Q: What does DFT-r2SCAN give for an interstitial Rh atom in fluorinated silicate glass (SiOF) containing 7% F (net charge 0, mean of per-cell minimum-energy sites) (remark: this method missed its lab check; the glass is a bond-switching model)?
A: The distance from Rh to its nearest atom is 1.99 Å.

Q: What does DFT-PBEsol give for Rh solute substituting for Ta at the screw dislocation with Burgers vector 1/2⟨111⟩ in Ta in Im-3m (b = 1/2⟨111⟩, line direction ⟨111⟩, defect spacing of 8.5 Å along the line)?
A: The distance from Rh to its nearest atom (at the core) is 2.75 Å, the Löwdin charge of Rh (at the core) is 0.26 e, the distance of its best site from the core's centre is 5.8 Å and the excess Voronoi volume of its best site in the clean core is -0.3 %.

Q: What does DFT-PBEsol give for Rh on Cu's site at the 1/2⟨110⟩ edge dislocation in Cu in Fm-3m (Burgers vector 1/2⟨110⟩, line along ⟨112⟩, glide plane (111), one defect per 8.7 Å of line)?
A: The distance from Rh to its nearest atom (in the bulk) is 2.55 Å and the Löwdin charge of Rh (in the bulk) is -0.41 e.

Q: What does DFT-r2SCAN give for interstitial Rh in a-SiCN:H with 39 at.% H (net charge 0, mean of per-cell minimum-energy sites) (remark: this method missed its lab check; the glass is a bond-switching model)?
A: The distance from Rh to its nearest atom is 1.76 Å.

Task: estimate the DFT-PBEsol result for Rh on Ir's site at the 1/2⟨110⟩ 60° dislocation in Ir in Fm-3m (Burgers vector 1/2⟨110⟩, line along ⟨110⟩, glide plane (111), one defect per 8.1 Å of line).
Answer: distance from Rh to its nearest atom (in the bulk) 2.71 Å and Löwdin charge of Rh (in the bulk) 0.14 e

Task: estimate the DFT-r2SCAN result for interstitial Rh in amorphous HfSiO$_4$ (net charge +2, mean of per-cell minimum-energy sites) (remark: this method missed its lab check; a learned potential made the glass).
Answer: distance from Rh to its nearest atom 2.03 Å

Q: What does DFT-r2SCAN give for interstitial Rh in amorphous Al$_2$O$_3$ (net charge 0, mean of per-cell minimum-energy sites) (remark: this method missed its lab check; a learned potential made the glass)?
A: The distance from Rh to its nearest atom is 2.15 Å.